First-principles data

Calculations on SrCeBiAuO<sub>6</sub>(010) in Pm with DFT (PBEsol) yield a specific surface energy of 1.0 J/m2.

With DFT (PBEsol), we obtain for the (20-21) surface of Ru3Rh in P63/mmc a specific surface energy of 3.0 J/m2.

With r2SCAN+rVV10, we obtain for AgCuZnGeTe<sub>4</sub>(121) in I-4 a specific surface energy of 0.5 J/m2.

Calculations on Ba<sub>2</sub>MgTeS<sub>2</sub>(101) in Pnma with r2SCAN meta-GGA yield a specific surface energy of 0.5 J/m2.

With r2SCAN+rVV10, we obtain for the (001) surface of Cs8O(N3)3(SeO4)F in P1 (remark: perhaps lowered by a distortion) a specific surface energy of 0.3 J/m2.

Calculations on SrLa<sub>3</sub>Mn<sub>3</sub>AlSi<sub>4</sub>B<sub>12</sub>(210) in P1 with r2SCAN meta-GGA yield a specific surface energy of 1.3 J/m2.

With r2SCAN+rVV10, we obtain for NaCd<sub>2</sub>InS<sub>4</sub>(01-12) in R32 (remark: perhaps lowered by a distortion) a specific surface energy of 0.2 J/m2.

Calculations on Tl<sub>3</sub>In<sub>2</sub>O<sub>5</sub>(OH)<sub>5</sub>(001) in Pm with r2SCAN+rVV10 (remark: may be polar) yield a specific surface energy of 1.0 J/m2.

With r2SCAN+U+rVV10, we obtain for ZnMnGeO<sub>4</sub>(100) in Pnma a specific surface energy of 1.1 J/m2.

With r2SCAN meta-GGA, we obtain for the (11-20) surface of Fe2Pd3CuAl6 in P-3m1 a specific surface energy of 1.5 J/m2.

With r2SCAN meta-GGA, we obtain for the (110) surface of ScNi2 in Fd-3m (no spin) a specific surface energy of 2.1 J/m2.

With r2SCAN meta-GGA, we obtain for Co<sub>2</sub>TiSi(110) in Pnma a specific surface energy of 1.9 J/m2.

With r2SCAN+rVV10, we obtain for Nb<sub>2</sub>Mo<sub>2</sub>Mn<sub>8</sub>InAlSn<sub>2</sub>(001) in P4/mmm a specific surface energy of 1.7 J/m2.

Calculations on La<sub>6</sub>Gd<sub>2</sub>O<sub>11</sub>(01-13) in P-3m1 with r2SCAN meta-GGA yield a specific surface energy of 0.8 J/m2.

Calculations on CaSc<sub>3</sub>O<sub>5</sub>(131) in Cmcm with r2SCAN meta-GGA yield a specific surface energy of 1.2 J/m2.

Calculations on Sc<sub>2</sub>Co<sub>2</sub>Pd<sub>2</sub>CdIn(001) in P4mm with r2SCAN meta-GGA yield a specific surface energy of 1.5 J/m2.